- adsorbate-free AlN(10-10), band of the torsion of CH3 bonded to N (mixed with the motion of the slab's own bonds; 5 modes per cell) at the reacting site after the step Hf(NMe2)4 → Hf(NMe2)3* + NMe2*, cell area 0.9 nm²: r²SCAN+rVV10 (remark: the product may have lower forms; less sure, as it couples to atoms that were held) intensity-weighted harmonic frequency ΣI_iω_i/ΣI_i 332 cm-1, harmonic frequency ω of the deuterated analog (D for H) 279 cm-1
- clean InP(110) surface after uptake of 16.3 O atoms/nm², removal of one surface atom as InO(g), 1.47 nm² surface cell: RPBE//r²SCAN+rVV10 (remark: not checked against measurements; a rebuilt layer, which a real surface needn't reach; an upper bound) ΔE<sub>removal</sub> at the most favorable site found, with any ligands drawn from the surface 6.30 eV
- reaction Mo(PF<sub>3</sub>)<sub>6</sub>* → Mo(PF<sub>3</sub>)<sub>5</sub>* + PF<sub>3</sub>* on Si-terminated tetragonal MoSi<sub>2</sub>(112) precovered with 2.4 H per nm², surface cell area 1.65 nm²: harmonic transition-state theory on optB88-vdW//rev-vdW-DF2 (remark: the same calculation in rev-vdW-DF2 missed its lab check on clean surfaces' barriers; may be too fast, as any rise to the separated fragments isn't counted) log10 of the rate constant of the forward reaction in s⁻¹ at 200 °C 0.8, log10 of the rate constant of the forward reaction in s⁻¹ at 300 °C 3.0, log10 of the rate constant of the forward reaction in s⁻¹ at 400 °C 4.5, log10 of the reactive uptake coefficient at 300 °C, excluding site blocking by the layer -8.5
- the aqueous cleavage of the Si-O bond of Si-OH at a bridgehead of the cage Si(OSiH2O)3SiH (a cluster model of SiO2) by water, 3 further explicit waters, in pure water, associative path: ωB97M-V/C-PCM//B3LYP-D4 (remark: this method missed its lab check; in ωB97M-V/SMD it lies below a neighboring minimum, so is no barrier from that side) Gibbs free energy of the first transition state (Si-O bond formation) relative to the separated reactants at 25 °C 53.1 kJ mol⁻¹, free energy of the second transition state (2 hydrogen transfers) with respect to the isolated reactants at 25 °C 93.5 kJ mol⁻¹, Gibbs free energy change at 25 °C from the separated reactants to the third transition state (2 H transfers) 93.4 kJ mol⁻¹
- In-Ga-Zn oxide (amorphous, 3:2:1 metal atomic ratio), In atom (bonded to 6 O; 3.08 Å from the defect) at an O vacancy (charge +2; the missing O was bonded to 1 Ga and 3 Zn; nearest metals Zn at 2.4 Å, Zn at 2.5 Å, Zn at 2.6 Å, Ga at 2.7 Å and In at 3.1 Å): HSE06 on r²SCAN geometries (remark: such values missed their lab check, which had only other elements; a learned potential made the glass) C_Q(¹¹⁵In) 307 MHz
- regular Al-O bond in the near-interface region of Al<sub>2</sub>O<sub>3</sub> on the As-terminated (001) surface of In<sub>0.5</sub>Ga<sub>0.5</sub>As, 1.7 Å into the amorphous Al2O3 from interface 1, the upper As-terminated (001) face of In0.5Ga0.5As against Al2O3, total charge 0, reaction: Al-O + H2 → Al-H + H-O: r²SCAN (remark: one path at one site in one model; may include a change elsewhere in the stack; only H's modes are counted; not checked against measurements) forward-barrier shift from zero-point motion with hydrogen -0.018 eV, ΔZPE of the forward barrier for D -0.013 eV, zero-point energy correction to the reverse barrier for hydrogen -0.139 eV, zero-point contribution to the barrier of the back reaction with deuterium -0.098 eV, change in reaction energy due to zero-point energy, for hydrogen 0.121 eV, difference in zero-point energy between products and reactants, with deuterium 0.085 eV
- Si2N2O in Cmc21, Sb on Si's site, net spin 0 μB at charge +1 and 1 μB at charge 0: DD-r²SCAN (remark: such values missed their lab check) lattice relaxation energy in charge state +1, starting from the relaxed structure of charge state 0 1.92 eV, Huang–Rhys factor S for relaxation in charge state +1 from the geometry of charge state 0 62, ħΩ (charge +1, +1/0 configuration coordinate) 28 meV, lattice relaxation energy in charge state 0, starting from the relaxed structure of charge state +1 1.90 eV, Huang–Rhys factor S for relaxation in charge state 0 from the geometry of charge state +1 51, ħΩ (charge 0, +1/0 configuration coordinate) 34 meV
- gaseous Ga(SiH3)2, name: bis(silyl)gallium: binary-encounter-Bethe (BEB) theory on G0W0 levels//ωB97X-D3(BJ) (remark: not checked against measurements) electron energy at the ionization cross section maximum 57 eV
- α-In<sub>2</sub>Se<sub>3</sub>-type monolayer of AlInSSe<sub>2</sub> with Se-Al-S-In-Se stacking from the bottom, coherent P reversal, clamped lattice, initial state: fourfold metal bottom, sixfold top, s = path length in all-atom coordinates, polar form = fourfold metal below: r²SCAN+rVV10 (remark: not checked against measurements) energy change from the starting configuration at s = 0.33 Å 11.1 meV per 5-atom cell, energy change from the starting configuration at s = 0.66 Å 40.0 meV per 5-atom cell, energy change from the starting configuration at s = 0.99 Å 82.2 meV per 5-atom cell, energy change from the starting configuration at s = 1.33 Å 135.0 meV per 5-atom cell, energy change from the starting configuration at s = 1.75 Å 216.2 meV per 5-atom cell, energy change from the starting configuration at s = 2.1 Å 287.7 meV per 5-atom cell
- H-decorated V_N near the interface between Si<sub>3</sub>N<sub>4</sub> and the polar Al<sub>0.25</sub>Ga<sub>0.75</sub>N surfaces, 1.2 Å into amorphous Si<sub>3</sub>N<sub>4</sub> from interface 1 (metal-polar Al<sub>0.25</sub>Ga<sub>0.75</sub>N(0001)/Si<sub>3</sub>N<sub>4</sub>): HSE06 (remark: one site in one model; the passivant doesn't stay bonded at the defect; its depth differs with its charge; not checked against measurements) H passivation (binding) energy vs. interstitial H at 5.7 Å depth in amorphous Si<sub>3</sub>N<sub>4</sub>, E<sub>F</sub> − E<sub>V</sub> = 0 in Al<sub>0.25</sub>Ga<sub>0.75</sub>N, positive if bound -0.67 eV, hydrogen binding energy relative to the interstitial 5.7 Å inside amorphous Si<sub>3</sub>N<sub>4</sub>, with the Fermi level at the middle of the Al<sub>0.25</sub>Ga<sub>0.75</sub>N band gap (positive if bound) 0.17 eV
- non-crystalline Si<sub>3</sub>N<sub>4</sub> with surface concentrations [NH<sub>2</sub>] = 4.3 nm⁻² and [NH] = 4.3 nm⁻², etch step (*N)2(*NH)SiF + H2O(g) → (*N)2SiF(OH)···*NH2 (H2O adding across the Si-N back bond (to *NH)), Si with F at 1.61 Å and N at 1.70, 1.78 and 1.82 Å in the initial state, 1.16 nm² per cell: r²SCAN+rVV10 (remark: not checked against measurements; one patch of a glass that a learned potential made; one site of one small amorphous model; the surface is metastable, as it has a lower form) pre-reaction adsorption energy (negative = favorable) -0.71 eV
- (101) face of alpha-cristobalite SiO<sub>2</sub> with 2.4 O-bound trimethylsilyl groups and 2.4 OH groups per square nanometre, surface O atom (bonded to H and Si, and to Ti of the adsorbate; 3.3 Å below the adsorbate-free surface's top heavy atom) beside intact adsorbed TiBr4, adsorbed at a surface density of 0.61 × 10¹⁴ per cm²: HSE06 ΔSCF on r²SCAN+rVV10 geometries (remark: its lab check passed, but had no case like this; one of several forms of this termination) O 1s binding energy (referenced to the vacuum level of the adsorbate-free surface, calibrated to one measured line) 538.31 eV, O 1s CLS relative to the substrate component 1.08 eV
- interstitial Sn in amorphous Zr<sub>2</sub>Al<sub>2</sub>O<sub>7</sub>, defect charge +2, E<sub>F</sub> at mid-gap, mean over cells (lowest-energy site in each): HSE06 on r²SCAN geometries (remark: not checked against measurements; a learned potential made the glass) solution energy relative to a free Sn atom -2.20 eV
- elementary step Ir(acac)(CO)<sub>2</sub>* → Ir(acac)(CO)* + CO* on an Ir(100) slab, acac: acetylacetonate: RPBE//rev-vdW-DF2 (remark: this method puts whole depositions too far uphill) reaction energy with each species adsorbed separately -0.72 eV
- Zr substituting for Ni at the Σ5 (310)[001] symmetric tilt grain boundary in CsCl-type NiAl, one Zr atom per 0.52 nm² of boundary, pulled along its normal at 0 K with the lateral lattice held, 112-site bicrystal 5.7 Å across at its narrowest with boundaries 13 Å apart, strain counted from the clean bicrystal's length, tension positive: PBEsol (remark: not fully relaxed) normal stress at 18% elongation 12.6 GPa, normal stress at 27% elongation 12.7 GPa
- the reaction N2H4* → 2 NH2* on Ru(10-15) precovered with 1.2 dmbd per nm², 1.69 nm² cell, dmbd: 2,3-dimethylbutadiene: rev-vdW-DF2 stretched N–N distance of the dissociating bond in the transition state 1.84 Å, imaginary frequency of the transition state (magnitude, rigid slab) 488 cm-1, q<sub>Bader</sub>(ads) at the TS -0.09 e, ZPE correction to E<sub>a</sub>,fwd -0.11 eV
- In-Ga-Zn oxide (amorphous, 1:3:6 metal atomic ratio), O atom (bonded to 1 Ga and 3 Zn; 3.63 Å from the defect) at interstitial H (charge -1; as a hydroxyl; nearest metals Zn at 2.3 Å, Zn at 2.4 Å, Ga at 2.6 Å, Zn at 2.6 Å and In at 3.0 Å): HSE06 on r²SCAN geometries (remark: such values missed their lab check; a learned potential made the glass; metals trap two of the electrons, and in HSE06 such forms are almost never as stable as charge +1; includes a lasting rearrangement of the glass) NQCC C_Q for ¹⁷O 4.01 MHz
- Cl on O's site in amorphous Ga-Zn oxide (Ga:Zn = 1:2), at an O site originally bonded to Ga at 1.89 Å, Zn at 1.96 Å, Zn at 2.01 Å, Zn at 2.02 Å: HSE06 (relaxed in HSE06) (remark: a learned potential made the glass; not checked against measurements; one site in one model) Fermi level, counted upwards from the conduction band minimum, at which the ion takes two electrons and parts into a neutral O vacancy and a distant ion (charge +1) 0.27 eV
- indium zinc oxide (amorphous, 1 In per 5 Zn), O atom (bonded to 1 In and 3 Zn; 2.86 Å from the defect) at an O vacancy holding two H (charge +2; as one H on metal and a hydroxyl; the missing O was bonded to 2 In and 2 Zn; nearest metals Zn at 1.8 Å, In at 2.4 Å, In at 2.4 Å, Zn at 2.8 Å and Zn at 3.6 Å): r²SCAN (remark: not checked against measurements; a learned potential made the glass; without the cell's charged background, about 0.2 eV higher per unit of positive charge; with the core hole its sign may differ) initial-state O 1s core-level binding energy shift relative to the O average in the defect-free film 0.31 eV, initial-state O 1s core-level binding energy shift relative to the same atom in the defect-free structure 0.16 eV
- monoclinic HfO2 in P21/c, Sn on Hf's site next to interstitial O, charge +1, spin 1/2, about C1 symmetry, nucleus: O with 3 Hf at 2.03 to 2.11 Å, 4.65 Å from the atom with the most spin: DD-PBE0 on HSE06 geometries isotropic part of the ¹⁷O hyperfine tensor -2.94 MHz, ¹⁷O dipolar hyperfine coupling T (A∥ = a<sub>iso</sub> + 2T) -2.59 MHz, oxygen-17 quadrupole coupling constant (QCC) -0.80 MHz, Voronoi atomic spin population ρ 0.014 electrons
- rhombohedral yttrium oxide fluoride, point defect Er<sub>Y</sub>: r²SCAN number of unpaired electrons outside 4f shells in charge state 0 0.0, number of unpaired electrons outside 4f shells in charge state -1 1, number of unpaired electrons outside 4f shells in charge state -2 0.0
- polar orthorhombic ZrO<sub>2</sub> (space group Pca2_1) with 6.25% of the cations replaced by Al and 6.25% by Ta, (001) thin film, in-plane biaxial strain -2%, one Zr<sub>28</sub>Al<sub>2</sub>Ta<sub>2</sub>O<sub>64</sub> quasirandom supercell, homogeneous ferroelectric switching along the polar/spacer layer-exchange path: r²SCAN (remark: the same calculation in r2SCAN+rVV10 missed its lab check; real films switch at far lower fields) intrinsic switching field from the maximum slope of the energy path, forward 9.5 MV/cm, backward-switching intrinsic E<sub>c</sub>, from the steepest gradient of the energy–polarization path 8.9 MV/cm
- Si(OH)<sub>3</sub>–CH<sub>3</sub> + HF<sub>2</sub>⁻(aq) (Si–C cleavage, low-k SiCOH cluster model), 6 additional explicit water molecules, 1 M etchant, associative pathway, not the lowest path found: ωB97M-V/C-PCM//B3LYP-D4 (remark: this method missed its lab check) ΔG‡ at 25 °C (maximum rise in G from the reactants or any prior minimum) 158.1 kJ mol⁻¹
- MoOCl4 adsorbed on Si-terminated Mo3Si(110) precovered with 8.9 Si per nm², 1.35 nm² cell: RPBE//rev-vdW-DF2 (remark: the same calculation in rev-vdW-DF2 missed its lab check on clean surfaces; an adsorbed state may be short-lived; it may split as it lands) energy of adsorption (negative = exothermic) -0.73 eV